Ti2Mo2Ru [I4/mmm] | PET-MAD-S 1.6 (machine-learned potential) | ΔH_f -0.46 eV per atom
SnSe (tin selenide) [I4/m, no. 87], (110) slab, slab thickness = 12.1 Å | PET-OMat-S (machine-learned potential) | surface energy γ 0.06 J m-2
ordered In₀.₅Ga₀.₅P₀.₂₅Sb₀.₇₅ [Amm2, no. 38], neutral P_Ga (next to 4 Sb), 32 atoms per supercell | r2SCAN meta-GGA | average nearest-neighbor outward relaxation at the defect site 0.004 Å | largest displacement of a host atom 0.131 Å
Zr₂BiAs (zirconium bismuth arsenide) [P6₃/mmc, no. 194] | HISS | D(E) averaged from about 0.4 eV below to about 0.4 eV above E_F 0.234 states/eV per atom
TaSnS3Se [P3m1], P substituting for S (site 2 of 3), 1 in 12 | r²SCAN-L (remark: doubtful: it includes the strain energy of another functional's geometry) | substitution energy 1.87 eV
Th₂Ge (thorium germanide), thin (101)-oriented layer, approximately 12 Å thick | DFT (PBEsol) | a-axis lattice constant 7.326 Å | cell parameter along the b axis 9.454 Å | average nearest-neighbor distance 3.037 Å | geometric thickness (center to center of the outermost atoms) 9.698 Å
NbAuAl intermetallic [P-6m2, no. 187] | SevenNet-l3i5 (machine-learned potential) | volume 17.0 A^3/atom
Au₃In₃Sn intermetallic [R-3, no. 148], Ge_Sn, sublattice concentration 1/4 | BEEF-vdW | D(E) averaged from about 0.4 eV below to about 0.4 eV above E_F 0.387 states/eV per atom
Au3Cu2Ge [P4/mmm] | r²SCAN+SOC (remark: doubtful: it includes the strain energy of another functional's geometry) | ΔH_f 0.06 eV per atom
EuSeO3Cl [Pnma], Ga substituting for Se, 1 in 4 | r2SCAN meta-GGA (remark: doubtful: the run may have ended in a false, metastable or unconverged electronic or spin state) | substitution energy 0.41 eV
Ca2SiS4 [Fddd], (001) surface, 11.2 Å film | HSE06 hybrid DFT | average nearest-neighbor distance 2.320 Å | film thickness measured between the outermost atomic centers 9.850 Å | minimum distance between any two atoms 2.120 Å
Hf₂Ti₃Al₂C₃ (hafnium titanium aluminum carbide) [R-3m, no. 166], neutral V_C (next to 6 Ti), 40 atoms per supercell | vdW-DF2 | D(E) averaged from about 0.4 eV below to about 0.4 eV above E_F 0.433 states/eV per atom
Mg₂SiO₄ [Cmc2₁, no. 36], Mn_Mg (6-fold site), sublattice concentration 1/12 | r²SCAN+rVV10 | total spin magnetic moment of the cell 5 Bohr magnetons | maximum local spin moment 4.196 Bohr magnetons
MgNiZn₁₁ intermetallic [P-1, no. 2] | MS-B86bl | D(E) averaged from about 0.4 eV below to about 0.4 eV above E_F 0.309 states/eV per atom
SrSnO₃ (strontium tin oxide) [Imma, no. 74], Ir_Sr, sublattice concentration 1/8 | r²SCAN+rVV10 | total spin magnetic moment of the cell 3 Bohr magnetons
AgHg2AlSe4 [I-42m], Ga substituting for Hg, 1 in 8 | HSE06 hybrid DFT (remark: doubtful: it includes the strain energy of another functional's geometry) | substitution energy 0.13 eV
Ni5Sb2 [P-1], Au substituting for Ni (site 3 of 4), 1 in 20 | r2SCAN meta-GGA (remark: doubtful: the cells may differ in a second way, such as a distortion that only some of them made, so their differences needn't come from the stated change) | ⟨d⟩ from the doped site to its 11 NNs 2.757 Å
Sc2Ni3Si [P63/mmc], (10-10) surface, 8.6 Å film | HSE12 (remark: doubtful: it includes the strain energy of another functional's geometry) | surface energy γ 1.93 J m-2
IrPtTe6 [R-3] | r2SCAN meta-GGA | D(E) averaged from about 0.4 eV below to about 0.4 eV above E_F 0.384 states/eV per atom
Sc₂HfPd₃Ge₃ (scandium hafnium palladium germanide) [Amm2, no. 38], (010) slab, slab thickness = 17.4 Å | vdW-DF3-opt2 (remark: doubtful: it includes the strain energy of another functional's geometry) | surface energy γ 1.90 J m-2
NaBeP (sodium beryllium phosphide) [P-6m2, no. 187], (11-20) slab, slab thickness = 9.1 Å | DFT (PBEsol) | ionisation energy 3.96 eV
(11-20) KPF₆ surface [R-3, no. 148], slab thickness = 14.6 Å | vdW-DF-cx (remark: doubtful: it includes the strain energy of another functional's geometry) | surface energy γ 0.30 J m-2
ordered Mg₀.₇₅Zn₀.₂₅O [Imm2, no. 44], neutral Mg_Zn, vs. pure elements, 32 atoms/cell | HSE06 hybrid DFT | defect formation enthalpy ΔH_f -2.52 eV
C15 TiCo₂ [Fd-3m, no. 227] | PBEsol+SOC | D(E) averaged from about 0.4 eV below to about 0.4 eV above E_F 1.422 states/eV per atom